Simulation summary

Q: What does ωB97M-V//ωB97X-D3(BJ) give for the gas-phase dissociation Hf(vinyl)(OMe)3 → Hf(vinyl)(OMe)2 + OCH3 (remark: not checked against measurements)?
A: The BDE(0 K) is 5.26 eV.

Task: estimate the PBE0-D3(BJ) result for gaseous ScCl3(NCMe) (NCMe: acetonitrile).
Answer: d_Sc-Cl (central atom-ligand bond) 2.294 Å, d_Sc-N (central atom-ligand bond) 2.229 Å, partial charge on the central Sc from IAO population analysis 1.23 e and QTAIM charge on the central Sc 2.02 e

Q: What does LAK on r²SCAN geometries give for an O atom (bonded to 1 In and 2 Ga; 3.29 Å from the defect) at an O vacancy (charge 0; the missing O was bonded to 4 In; nearest metals In at 1.9 Å, In at 2.1 Å, In at 2.2 Å, Ga at 3.3 Å and In at 3.6 Å) in amorphous In-Ga-O with In:Ga = 1:2 (remark: such values missed their lab check; a learned potential made the glass)?
A: The nuclear quadrupole coupling constant C_Q of ¹⁷O is 4.75 MHz.

Q: What does r²SCAN+rVV10//rev-vdW-DF2 give for CH2NH2* → CH2NH* + H* on Al/Co-terminated CoAl(110) (remark: the same calculation in rev-vdW-DF2 missed its lab check; the slab's lower magnetic state isn't used)?
A: The barrier height from the adsorbed reactant to the transition state is 0.80 eV.

Q: What does HISS give for one F atom replacing one O atom in amorphous Ga-Zn oxide (Ga:Zn atomic ratio 1:2) (fourfold O site in the pristine host, with Ga at 1.87 Å and Zn at 1.99, 2.20 and 2.21 Å) (remark: a learned potential made the glass; not checked against measurements; one site in one model)?
A: The E_CBM - E(+/-) is 0.19 eV.

Task: estimate the r²SCAN-D4//ωB97X-D3(BJ) result for gaseous ClF5 (name: chlorine pentafluoride) (remark: not checked against measurements).
Answer: IP_vert 12.99 eV, IP_ad 12.47 eV, vertical EA 1.15 eV, adiabatic electron affinity 4.26 eV and vertical detachment energy of the anion 5.70 eV

Task: estimate the r²SCAN+rVV10 result for (diethylamino)trimethylsilane adsorbed on methylated a-SiO2 slab modeling SiOCH, bearing 2.8 Si-CH3 groups and 1.4 OH groups per nm² (1.45 nm² surface unit cell) (remark: one patch of a glass that a learned potential made; the slab may have a lower form).
Answer: μ_cell(after adsorption) − μ_cell(before adsorption), positive for the positive end outward 0.38 e Å, ΔZPE for adsorption 0.06 eV and entropy of adsorption in the harmonic approximation at 250 °C and 1 bar -206 J/(mol K)

Q: What does r²SCAN give for an extra Au atom in amorphous Pd78Cu6Si16 (relaxed from the largest voids, mean over sites) (remark: not checked against measurements; a learned potential made the glass; other atoms move most in some hops; some hops end in hardly any well)?
A: The solution energy at the saddle point of the lowest-barrier hop, relative to bulk Au is 1.32 eV.

Q: What does r²SCAN give for a freestanding 0.72-nm-thick (110)-oriented thin film of Al3Sc (Pm-3m, cubic) (5 atomic planes, Al termination on each side, ordered H adsorption on the top surface at 4.2 atoms nm⁻², [001] transport at 300 K) (remark: not checked against measurements)?
A: The ballistic electrical conductance per unit width with a rigid -0.2 eV shift of the Fermi level is 5.79 G₀/nm, the ballistic electrical conductance per unit width with a rigid -0.1 eV shift of the Fermi level is 6.38 G₀/nm, the ballistic electrical conductance per unit width with a rigid +0.1 eV shift of the Fermi level is 6.34 G₀/nm and the ballistic electrical conductance per unit width with a rigid +0.2 eV shift of the Fermi level is 5.90 G₀/nm.

Task: estimate the HISS result for N occupying the oxygen site in amorphous 2:1:3 In-Ga-Zn oxide (fourfold O site in the pristine host, with Ga at 1.87 Å and Zn at 1.97, 2.02 and 2.20 Å) (remark: a learned potential made the glass; not checked against measurements, and a related check on crystals missed; a single hole may be bound too weakly; one site in one model).
Answer: effective electron correlation energy (U) 0.07 eV

Q: What does rev-vdW-DF2//r²SCAN+rVV10 give for the reaction MoCl5 → MoCl4* + Cl* at a full inhibitor layer of methanethiol (bound by MeSH → CH3S* + ½ H2; 6.2 per nm²), less one molecule per cell, on bare (100) face of TiN (1.78 nm² surface unit cell) (remark: not checked against measurements; other bonds change too)?
A: The ΔEr for forming the adsorbed products from the non-interacting reactants is -1.79 eV.

Task: estimate the r²SCAN ΔSCF on r²SCAN+rVV10 geometries result for a C atom (bonded to 2 H and 2 C) of intact adsorbed EtCOOH on clean Si(100)-p(2×2) with buckled dimers (coverage 0.85 × 10¹⁴ cm⁻²) (remark: not checked against measurements).
Answer: core-level C 1s binding-energy shift (relative to C bonded to 2 H and 2 C in gaseous EtCOOH) -1.94 eV, initial-state part of the C 1s shift (relative to C bonded to 2 H and 2 C in gaseous EtCOOH) -0.08 eV and final-state (screening) part of the C 1s shift (relative to C bonded to 2 H and 2 C in gaseous EtCOOH) -1.86 eV